Simulation summary

With r2SCAN meta-GGA, we obtain for monoclinic Pt₃CuSn (C2/c, no. 15) (remark: metallic, and in good metals electrons carry most of the heat) a bulk over shear modulus of 3.93, a longitudinal sound speed of 4.07 km/s, a transverse sound speed of 1.77 km/s, a mean sound speed of 2.00 km/s, a Debye temperature of 239 K and a minimum lattice thermal conductivity of 0.68 W/(m K).

With r2SCAN+rVV10, we obtain for monoclinic Al₂Si₂O₅(OH)₄ (Cc, no. 9) an elastic constant (C44) of 3.9 GPa, an elastic constant (C55) of 4.3 GPa, an elastic constant (C66) of 69.9 GPa, an elastic constant (C15) of 3.4 GPa, an elastic constant (C25) of 3.3 GPa and an elastic constant (C35) of -5.0 GPa.

With r2SCAN meta-GGA, we obtain for cubic dinickel boride (Fm-3m, no. 225) a nearest neighbours (Ni–B) of 2.09 Å.

With r2SCAN meta-GGA, we obtain for tetragonal SrAu₂ (I4₁/amd, no. 141) a wavelength (dip in reflectance) of 650 nm and a reflectance (dip in reflectance) of 40 %.

Calculations on hexagonal boron triiodide (P6₃/m, no. 176) with r2SCAN+rVV10 shifted to the HSE06 gap yield a refractive index at 589 nm (across c) of 2.24 and a refractive index at 589 nm (along c) of 1.83. In the lab, it shows a refractive index of 2.32.

Calculations on orthorhombic ScNbCo₂Sb₂ (Pmn2₁, no. 31) with r2SCAN meta-GGA yield a nearest neighbours (Nb–Co) of 2.40 Å, a nearest neighbours (Co–Sb) of 2.52 Å and a nearest neighbours (Sc–Co) of 2.62 Å.

With r2SCAN meta-GGA, we obtain for Nb3W4Mo4 (C2/m) a mean Bader basin volume (Nb) of 14.4 Å³, a mean Bader basin volume (W) of 17.7 Å³ and a mean Bader basin volume (Mo) of 16.3 Å³.

Calculations on tetragonal MgCdZn₂S₄ (I-42m, no. 121) with r2SCAN meta-GGA yield an electrons per atom (filled shells, Cd 4d) of 10, a band centre from the valence band top (filled shells, Cd 4d) of -7.45 eV, an electrons per atom (filled shells, Zn 3d) of 10, a band centre from the valence band top (filled shells, Zn 3d) of -5.82 eV, an electrons per atom (filled shells, S 3p) of 5.3 and a band centre from the valence band top (filled shells, S 3p) of -2.06 eV.

With r2SCAN meta-GGA, we obtain for hexagonal Sc₃PdZn₃Ge₂ (P-62m, no. 189) a mean interband ε2 from 800 to 2500 nm of 28.

Calculations on langasite-type La₃Zn₃SbSi₂O₁₄ with r2SCAN+SOC yield a r2SCAN gap with the coupling of 3.99 eV.

With HSE06 hybrid DFT, we obtain for trigonal Tl₆In₃Br₁₄ (P3, no. 143) a sizes of the largest moments within atomic spheres (In) of 0.33 μB.

Calculations on tetragonal HfGeAs (P4/nmm, no. 129) with r2SCAN meta-GGA yield a wavelength (dip in reflectance) of 720 nm and a reflectance (dip in reflectance) of 41 %.

Calculations on triclinic Rb₂HgGa₂Cl₆ (P-1, no. 2) with r2SCAN+rVV10 yield a formation energy of -1.53 eV/atom.

Calculations on Rb3Mn2GeCl9 (P-3m1) with r2SCAN+U+rVV10 yield an energy above hull of 22 meV/atom and a density of 3.18 g/cm³.

With r2SCAN+rVV10, we obtain for tetragonal NaIn₅Se₈ (P-42m, no. 111) a formation energy of -0.74 eV/atom.

Calculations on Zr3C (Immm) with r2SCAN meta-GGA yield a nearest neighbours (Zr–C) of 2.28 Å.